Simulation summary

Crystal	Case	Method	Remark	Result
CFBr⁺ + CF₂ + 2e⁻ channel in electron ionization of gas-phase C₂F₃Br	parent molecule: bromotrifluoroethylene	B2GP-PLYP-D3(BJ)//ωB97X-D3(BJ)	this method's mean absolute error is over its lab check's limit	thermochemical threshold energy at 0 K 13.38 eV
a-Al₂O₃ (7.2 OH/nm²)	reaction O-H* + HfCl4 → O-HfCl3* + HCl at a full inhibitor layer of bis(dimethylamino)dimethylsilane (bound by SiMe2(NMe2)2 + H* → SiC4H12N* + C2H7N; 1.8 per nm²), A = 1.11 nm² per cell	r²SCAN+rVV10	not checked against measurements; one patch of a glass that a learned potential made; the separated products may be too high; the slab has a lower form	reaction energy (from the separated reactants to the separated products) -0.19 eV